First-principles data

compound	symmetry	case	functional	remark	result	experimental value
K4Li2AlGaP4	No. 23	-	r²SCAN-L	doubtful	hole effective mass (harmonic mean over directions) 2.069 m_e	-
Al6As5N	No. 157	-	SG4	-	hole effective mass (harmonic mean over directions) 0.297 m_e; median optical excitation energy 4.202 eV; ΔH_mix relative to AlN (P63mc) and AlAs (P63mc) 85.95 meV atom⁻¹	-
CdGa2SnO6	No. 15	-	LDA	doubtful	hole effective mass (harmonic mean over directions) 2.758 m_e	-
GaAl2PSb2	No. 8	-	PBEsol	-	hole effective mass (harmonic mean over directions) 0.174 m_e; arithmetic mean of the Voigt and Reuss shear moduli 34.47 GPa; VRH-averaged elastic modulus E 87.29 GPa; Poisson's ratio (Hill) 0.266; empirical-model Hv 5.205 GPa	-
SrCaZnN2	I4mm	-	HSE06	doubtful	hole effective mass (harmonic mean over directions) 0.771 m_e	-
Cd2SnO4	No. 12	-	PBEsol	-	hole effective mass (harmonic mean over directions) 1.347 m_e; arithmetic mean of the Voigt and Reuss shear moduli 31.84 GPa; VRH-averaged elastic modulus E 84.51 GPa; Poisson's ratio (Hill) 0.327; aggregate compressional wave velocity VP 4.141 km s⁻¹	-
BeNa2SnSe4	No. 121	-	PBEsol	-	hole effective mass (harmonic mean over directions) 0.945 m_e; arithmetic mean of the Voigt and Reuss shear moduli 6.69 GPa; VRH-averaged elastic modulus E 18.93 GPa; elastic modulus C11 43.50 GPa; elastic modulus C12 40.64 GPa; elastic modulus C13 24.24 GPa	-
Cd4ZnSe4S	No. 1	-	r2SCAN	-	hole effective mass (harmonic mean over directions) 0.263 m_e; ΔH_mix relative to Cd4ZnS5 (I-4) and Cd4ZnSe5 (I-4) 2.015 meV atom⁻¹	-
AlSb	No. 136	-	HSE06	-	hole effective mass (harmonic mean over directions) 0.272 m_e	AlSb (F-43m): hole mass 0.39 m_e
CsHg2InSe4	No. 23	-	PBEsol	doubtful	hole effective mass (harmonic mean over directions) 1.184 m_e	-
Sn2Ge2RuP4	P1	-	MS-PBEl	-	hole effective mass (harmonic mean over directions) 1.315 m_e	-
MgZnSi2P4	No. 82	-	PBEsol	-	hole effective mass (harmonic mean over directions) 0.305 m_e; arithmetic mean of the Voigt and Reuss shear moduli 41.74 GPa; VRH-averaged elastic modulus E 107.4 GPa; elastic modulus C11 125.9 GPa; elastic modulus C12 60.78 GPa; elastic modulus C13 67.39 GPa	-
HfTiNi2GaBi	No. 43	-	PBEsol	-	hole effective mass (harmonic mean over directions) 0.769 m_e; ΔH_mix relative to Hf2Ni2GaBi (I-42d) and Ti2Ni2GaBi (I-42d) 8.505 meV atom⁻¹	-
MgHg2S3	Imm2	-	optB86b-vdW	-	hole effective mass (harmonic mean over directions) 0.220 m_e	-
HfTeSe4	No. 10	two-dimensional structure, 3 layers	HSE06+D3(BJ)	doubtful	hole effective mass (harmonic mean over directions) 0.149 m_e	-
BaCu2HfSe4	No. 23	-	r2SCAN	-	hole effective mass (harmonic mean over directions) 0.583 m_e	-
MgPbBr4	No. 10	two-dimensional structure, 2 layers	r²SCAN+rVV10	-	hole effective mass (harmonic mean over directions) 0.816 m_e	-
Sc2LiAgHf2Se8	No. 44	-	BLYP	-	hole effective mass (harmonic mean over directions) 0.403 m_e; ΔH_mix relative to ScLiHfSe4 (Imma) and ScAgHfSe4 (Imma) 0.999 meV atom⁻¹	-
Na2LaYTe2S2	No. 10	-	PBEsol	doubtful	hole effective mass (harmonic mean over directions) 0.507 m_e	-
LuTaO4	No. 12	-	PBEsol	doubtful	hole effective mass (harmonic mean over directions) 5.651 m_e	-
Cu2Al2Se2TeS	P1	-	MS0	-	hole effective mass (harmonic mean over directions) 0.465 m_e; ΔH_mix relative to CuAlSeTe (Cc) and CuAlSeS (Cc) 18.78 meV atom⁻¹	-
Ba2SiS5	No. 8	-	r2SCAN	-	hole effective mass (harmonic mean over directions) 1.085 m_e	-
InAlPSb	No. 8	-	PBEsol	-	hole effective mass (harmonic mean over directions) 0.181 m_e; highest zone-center phonon frequency of the computed cell 365.4 cm⁻¹	-
Na2TeF6	No. 149	-	TASK	doubtful	hole effective mass (harmonic mean over directions) 4.478 m_e	-
ScBr2I	No. 12	-	optPBE-vdW	-	hole effective mass (harmonic mean over directions) 0.809 m_e	-
AgZn2TlS4	No. 121	-	HSE06	-	hole effective mass (harmonic mean over directions) 0.351 m_e	-
YScAl2N4	No. 160	-	PBEsol	doubtful: the gap is so narrow that the bands may be inverted	hole effective mass (harmonic mean over directions) 0.413 m_e	-
AgCd2GaSe4	No. 121	-	HLE16	-	hole effective mass (harmonic mean over directions) 0.568 m_e	-
Na4BaAs2	No. 166	-	PBEsol	-	hole effective mass (harmonic mean over directions) 0.615 m_e; arithmetic mean of the Voigt and Reuss shear moduli 17.62 GPa; VRH-averaged elastic modulus E 43.70 GPa; elastic modulus C11 59.65 GPa; elastic modulus C12 19.48 GPa	-
Ca2SiGeO6	No. 225	-	LDA	-	hole effective mass (harmonic mean over directions) 0.870 m_e; arithmetic mean of the Voigt and Reuss shear moduli 151.4 GPa; VRH-averaged elastic modulus E 372.3 GPa; highest zone-center phonon frequency of the computed cell 926.7 cm⁻¹; Poisson's ratio (Hill) 0.229; aggregate compressional wave velocity VP 9.427 km s⁻¹	-
Mg2Zn3S4Se	No. 119	-	PBEsol	doubtful	hole effective mass (harmonic mean over directions) 0.467 m_e	-
Mo5Se8Te2	No. 8	-	r2SCAN	-	hole effective mass (harmonic mean over directions) 1.026 m_e	-